Computed values

W2Co3Ni3 (R32), +0.75% biaxial strain in the (0001) plane by DFT (r2SCAN) → ε_⊥ (normal to the (0001) plane) -0.728 %
La5Y3Sb8 (R-3m), +0.75% biaxial strain in the (0001) plane by DFT (r2SCAN) → ε_⊥ (normal to the (0001) plane) -0.672 %
trigonal Al2Cd2Se3Te2 (P-3m1, no. 164), (0001) biaxial strain, ε = -1.5% by HSE06+D3 → ε_⊥ (normal to the (0001) plane) 0.915 %
Cd5S4Se (R3m), +1% biaxial strain in the (0001) plane by DFT (r2SCAN) → ε_⊥ (normal to the (0001) plane) -0.901 %
rhombohedral Ru5W2 (R-3m, no. 166), (0001) biaxial strain, ε = +2.4% by DFT (r2SCAN) → ε_⊥ (normal to the (0001) plane) -1.498 %
Hf2Sn3S4Se6 (P3m1), +1.5% biaxial strain in the (0001) plane by r²SCAN+D3(BJ) → ε_⊥ (normal to the (0001) plane) -1.004 %
trigonal Ga3Mn2 (P-3m1, no. 164), (0001) biaxial strain, ε = -2.4% by DFT-PBEsol → ε_⊥ (normal to the (0001) plane) 0.844 %
trigonal ScGe2SbTe5 (P3m1, no. 156), (0001) biaxial strain, ε = +1% by r²SCAN+rVV10 → ε_⊥ (normal to the (0001) plane) -0.817 %
rhombohedral H4MnAs3NS6 (R3, no. 146), (0001) biaxial strain, ε = +1.5% by hybrid DFT (HSE06) → ε_⊥ (normal to the (0001) plane) -0.867 %
rhombohedral VHf2S6 (R-3, no. 148), (0001) biaxial strain, ε = -1.5% by rev-vdW-DF2 → ε_⊥ (normal to the (0001) plane) 0.760 %
rhombohedral Zn5Cd2Te7 (R3m, no. 160), (0001) biaxial strain, ε = -0.5% by DFT (r2SCAN) → ε_⊥ (normal to the (0001) plane) 0.323 %
trigonal HgCdBeSe3 (P3m1, no. 156), (0001) biaxial strain, ε = -1% by hybrid DFT (HSE06) → ε_⊥ (normal to the (0001) plane) 0.686 %